Calculated properties

Compound	Space group	System	Method	E_form [eV/atom]	measured
UNbB2	Cmcm	-	r²SCAN	-0.38	-
InSbSe3	Pnma	-	r²SCAN+rVV10	-0.49	-
BaThZn2Si2	P-3m1	-	r²SCAN	-0.56	-
CdGe3O24P6Sr2	Cm	-	r²SCANh	-2.42	-
FeMo17Si36	P4/mmm	-	r²SCAN	-0.44	-
Ba4Mn2O7	Cmce	-	r²SCAN	-2.68	-
Mg15BeSnSi15As24P8	P1	-	r²SCANh	-0.43	-
BeCdTe2	Pna2_1	-	r²SCAN+rVV10	-0.47	-
Hf3PdPtAuAl2Sb	P3m1	-	r²SCANh	-0.87	-
CsLa2O12RbTh2Ti2	P1	-	r²SCAN	-3.39	-
Ba4Bi3	I-43d	-	r²SCAN+rVV10	-1.17	-
AlBr6Y	P-1	-	r²SCAN	-1.69	-
InS6Sm3	Pnnm	-	r²SCAN	-1.99	-
Ce2LiOs3	C2/m	-	r²SCAN	-0.12	-
MgTi3O6	R3	no spin	r²SCAN	-3.17	-
AgBa4O12Ta3	R-3m	-	r²SCAN	-3.05	-
Cu4Hf3S8	P4_332	-	r²SCAN+rVV10	-1.16	-
Heusler AlCu2Hf	-	-	r²SCAN	-0.36	-
Au24Ba11CsLa4Zn8	P6/mmm	-	r²SCAN	-0.71	-
LaPt	Cmcm	-	r²SCAN	-1.27	formation enthalpy = -199 kJ/mol (298 K, high temperature calorimetry)
Sn3Te6Y2	C2/m	-	r²SCAN+rVV10	-0.88	-
Br2C9Mg10N18	P-3m1	-	r²SCAN+rVV10	-0.83	-
GaSbTa	P4/nmm	-	GGA-PBEsol	-0.19	-
AsGa4P3	P-43m	-	r²SCAN+rVV10	-0.49	-